First-principles data

[B2GP-PLYP-D3(BJ)//ωB97X-D3(BJ)] gaseous CrO2(OH), name: hydroxodioxochromium (remark: not checked against measurements; the double hybrid and the other functionals disagree; spin-contaminated): VIE = 7.26 eV, adiabatic IP = 7.15 eV, EA_v = 3.21 eV, adiabatic electron affinity (EA_a) = 3.88 eV
[ωB97M-V//ωB97X-D3(BJ)] gaseous Sn(SiH3)2, name: bis(silyl)tin (remark: not checked against measurements): VIE = 8.23 eV, IP_ad (cation rearranges during geometry optimization) = 7.38 eV, EA_v = 1.71 eV, adiabatic electron affinity (EA_a) = 1.89 eV, vertical electron detachment energy of the anion = 2.00 eV
[B2GP-PLYP-D3(BJ)//ωB97X-D3(BJ)] gaseous HOCl, name: hypochlorous acid (remark: not checked against measurements): VIE = 11.12 eV, adiabatic IP = 10.95 eV, AEA (anion consists of loosely bound fragments) = 2.06 eV, vertical electron detachment energy of the weakly bound anionic fragment complex = 4.38 eV
[r2SCAN-D4//ωB97X-D3(BJ)] gaseous 1-C4F8, name: octafluoro-1-butene (remark: this method's mean absolute error is over its lab check's limit): VIE = 10.49 eV, adiabatic electron affinity (EA_a) = 0.55 eV
[r2SCAN-D4//ωB97X-D3(BJ)] gaseous Sc(MeCp)3, name: tris(methylcyclopentadienyl)scandium (remark: not checked against measurements): VIE = 6.32 eV, adiabatic IP = 6.23 eV, EA_v = 0.30 eV, adiabatic electron affinity (EA_a) = 0.59 eV, vertical electron detachment energy of the anion = 0.57 eV
[PBE0-D3(BJ)//ωB97X-D3(BJ)] gaseous InCl2(OSiMe3), name: dichloro(trimethylsiloxo)indium (remark: not checked against measurements): VIE = 9.87 eV, adiabatic IP = 8.98 eV, EA_v = 0.93 eV, adiabatic electron affinity (EA_a) = 2.26 eV, vertical electron detachment energy of the anion = 3.45 eV
[B2GP-PLYP-D3(BJ)//ωB97X-D3(BJ)] gaseous AsO2I, name: iododioxoarsenic (remark: not checked against measurements): VIE = 10.90 eV, adiabatic IP = 10.94 eV, adiabatic electron affinity (EA_a) = 2.98 eV
[r2SCAN-D4//ωB97X-D3(BJ)] gaseous ReH4, name: rhenium tetrahydride (remark: not checked against measurements): VIE = 7.98 eV, adiabatic IP = 8.01 eV, EA_v = 1.18 eV, adiabatic electron affinity (EA_a) = 1.35 eV, vertical electron detachment energy of the anion = 2.96 eV
[ωB97M-V//ωB97X-D3(BJ)] gaseous CoCl2(C2H4), name: dichloro(ethylene)cobalt (remark: not checked against measurements): VIE = 9.81 eV, EA_v = 1.99 eV, adiabatic electron affinity (EA_a) = 2.49 eV, vertical electron detachment energy of the anion = 3.08 eV
[ωB97M-V//ωB97X-D3(BJ)] gaseous CuCp(NCMe), name: (acetonitrile)(cyclopentadienyl)copper (remark: not checked against measurements): VIE = 6.76 eV, adiabatic IP = 6.62 eV, AEA (anion rearranges) = 0.03 eV, VDE of the anion after isomerisation = 1.30 eV
[r2SCAN-D4//ωB97X-D3(BJ)] gaseous BCl(OH), name: chloro(hydroxo)boron (remark: not checked against measurements): VIE = 8.81 eV, adiabatic IP = 7.20 eV, EA_v = 0.25 eV, AEA (anion consists of loosely bound fragments) = 1.72 eV, vertical electron detachment energy of the weakly bound anionic fragment complex = 4.19 eV
[ωB97M-V//ωB97X-D3(BJ)] gaseous CH2Ph, name: benzyl radical (remark: not checked against measurements): VIE = 7.20 eV, EA_v = 0.77 eV, vertical electron detachment energy of the anion = 0.90 eV
[ωB97M-V//ωB97X-D3(BJ)] gaseous MoBr3, name: molybdenum tribromide (remark: not checked against measurements): VIE = 9.00 eV, adiabatic IP = 8.84 eV, EA_v = 2.13 eV, adiabatic electron affinity (EA_a) = 2.79 eV, vertical electron detachment energy of the anion = 3.32 eV
[B2GP-PLYP-D3(BJ)//ωB97X-D3(BJ)] gaseous MoO2S, name: dioxosulfidomolybdenum (remark: not checked against measurements; spin-contaminated): VIE = 10.17 eV
[CCSD(T)//ωB97X-D3(BJ)] gaseous WOCl2, name: dichlorooxotungsten (remark: not checked against measurements; a ground state's spin is unsure): VIE = 8.91 eV, adiabatic IP = 8.69 eV, EA_v = 1.97 eV, adiabatic electron affinity (EA_a) = 2.05 eV
[r2SCAN-D4//ωB97X-D3(BJ)] gaseous Si(nPr)F2, name: difluoro(propyl)silicon (remark: not checked against measurements): VIE = 8.52 eV, adiabatic IP = 7.21 eV, EA_v = 0.71 eV, vertical electron detachment energy of the anion = 1.97 eV
[r2SCAN-D4//ωB97X-D3(BJ)] gaseous Ru(CNMe), name: (methyl isocyanide)ruthenium (remark: not checked against measurements): VIE = 6.54 eV, adiabatic IP = 6.52 eV, EA_v = 0.57 eV, adiabatic electron affinity (EA_a) = 1.01 eV, vertical electron detachment energy of the anion = 1.09 eV
[ωB97M-V//ωB97X-D3(BJ)] gaseous (CF3)2CHOH, name: hexafluoroisopropanol: VIE = 12.15 eV, adiabatic IP = 11.33 eV
[r2SCAN-D4//ωB97X-D3(BJ)] gaseous InH3(NMe3), name: trihydrido(trimethylamine)indium (remark: not checked against measurements): VIE = 9.07 eV, adiabatic ionization energy (cation is a weakly bound complex of fragments) = 8.39 eV
[r2SCAN-D4//ωB97X-D3(BJ)] gaseous Ta(NEt)Cl3, name: trichloro(ethylimido)tantalum (remark: not checked against measurements): VIE = 9.40 eV, adiabatic IP = 8.89 eV, EA_v = 0.64 eV, adiabatic electron affinity (EA_a) = 1.04 eV, vertical electron detachment energy of the anion = 1.63 eV
[CCSD(T)//ωB97X-D3(BJ)] gaseous Ag(allyl), name: (allyl)silver (remark: not checked against measurements): VIE = 7.71 eV, adiabatic IP = 7.23 eV, EA_v = 0.66 eV, adiabatic electron affinity (EA_a) = 0.77 eV, vertical electron detachment energy of the anion = 0.79 eV
[r2SCAN-D4//ωB97X-D3(BJ)] gaseous NO3, name: the neutral radical of the nitrato ligand (remark: not checked against measurements): VIE = 12.93 eV, adiabatic ionization energy (cation is a weakly bound complex of fragments) = 11.88 eV, EA_v = 3.21 eV, vertical electron detachment energy of the anion = 3.59 eV
[PBE0-D3(BJ)//ωB97X-D3(BJ)] gaseous GaMe(NMe2), name: (dimethylamido)(methyl)gallium (remark: not checked against measurements): VIE = 7.30 eV, adiabatic IP = 6.10 eV, EA_v = 0.72 eV, adiabatic electron affinity (EA_a) = 1.18 eV, vertical electron detachment energy of the anion = 1.49 eV
[r2SCAN-D4//ωB97X-D3(BJ)] gaseous ZrF4(py), name: tetrafluoro(pyridine)zirconium (remark: not checked against measurements): VIE = 10.45 eV, adiabatic ionization energy (cation is a weakly bound complex of fragments) = 9.60 eV, EA_v = 0.53 eV, adiabatic electron affinity (EA_a) = 1.11 eV, vertical electron detachment energy of the anion = 1.70 eV
[CCSD(T)//ωB97X-D3(BJ)] gaseous Ga(SiH3)2, name: bis(silyl)gallium (remark: not checked against measurements): VIE = 7.11 eV, adiabatic IP = 6.22 eV, EA_v = 1.22 eV, adiabatic electron affinity (EA_a) = 1.93 eV, vertical electron detachment energy of the anion = 2.56 eV
[ωB97M-V//ωB97X-D3(BJ)] gaseous BCl3(py), name: trichloro(pyridine)boron (remark: not checked against measurements): VIE = 10.00 eV, adiabatic IP = 9.43 eV, EA_v = 0.91 eV, adiabatic electron affinity (EA_a) = 1.37 eV, vertical electron detachment energy of the anion = 1.61 eV
[B2GP-PLYP-D3(BJ)//ωB97X-D3(BJ)] gaseous ZnMe2(PMe3), name: dimethyl(trimethylphosphine)zinc (remark: not checked against measurements): VIE = 8.13 eV, adiabatic IP = 7.11 eV
[PBE0-D3(BJ)//ωB97X-D3(BJ)] gaseous Si(SiH3)2, name: bis(silyl)silicon: VIE = 8.48 eV, adiabatic IP = 7.73 eV
[B2GP-PLYP-D3(BJ)//ωB97X-D3(BJ)] gaseous In(OMe), name: methoxoindium (remark: not checked against measurements): VIE = 8.86 eV, adiabatic IP = 8.34 eV
[ωB97M-V//ωB97X-D3(BJ)] gaseous PdBr2, name: palladium dibromide (remark: not checked against measurements): VIE = 9.76 eV, IP_ad (cation rearranges during geometry optimization) = 9.07 eV, EA_v = 2.97 eV, adiabatic electron affinity (EA_a) = 4.30 eV, vertical electron detachment energy of the anion = 4.47 eV
[B2GP-PLYP-D3(BJ)//ωB97X-D3(BJ)] gaseous FeOBr2, name: dibromooxoiron (remark: not checked against measurements; spin-contaminated): VIE = 10.42 eV, IP_ad (cation rearranges during geometry optimization) = 8.90 eV, EA_v = 3.72 eV, adiabatic electron affinity (EA_a) = 4.62 eV
[CCSD(T)//ωB97X-D3(BJ)] gaseous AsOBr3, name: tribromooxoarsenic (remark: not checked against measurements): VIE = 10.93 eV, adiabatic IP = 10.29 eV, EA_v = 1.83 eV, adiabatic electron affinity (EA_a) = 3.02 eV, vertical electron detachment energy of the anion = 3.76 eV